We ran DFT-r2SCAN on In2Al3As5 (Imm2) (remark: doubtful: it includes the strain energy of another functional's geometry) and found that its heat of formation is -0.5 eV/atom.
When zinc blende niobium nitride is calculated with DFT-PBE, the density of states within about 0.2 eV of the Fermi energy is 0.693 states/eV per atom and the average v_F is 3.721 10⁵ m/s.